SrPt3Ge2 (P6/mmm, hexagonal) by r2SCAN → per-atom electron population of the occupied Pt(5d) states 9.0, occupied Pt 5d band center relative to the Fermi level -3.91 eV, per-atom electron population of the occupied Ge(4s) states 1.5, occupied Ge 4s band center relative to the Fermi level -9.71 eV, per-atom electron population of the occupied Ge(4p) states 2.9, occupied Ge 4p band center relative to the Fermi level -4.54 eV
Ca2Ag2Au (C2/m, monoclinic) by r2SCAN → average volume per atom 24.3 Å³ per atom
Rb2Pd4U6S17 (P4/mnc) by r2SCAN → depth of the other spin channel's band edge below the valence band maximum 0.87 eV, opposite-spin conduction band edge above the CBM 0.38 eV
Rb2Mg2InCl7 (I4/mmm, tetragonal) by r2SCAN+rVV10 → absolute value of the nuclear quadrupole coupling constant of magnesium 1.28 MHz, highest NQR transition frequency for Mg 0.383 MHz, In-site V_zz 0.25 ×10²¹ V/m², asymmetry parameter η of the In EFG tensor 0.00, absolute value of the nuclear quadrupole coupling constant of indium 4.64 MHz, highest NQR transition frequency for In 0.774 MHz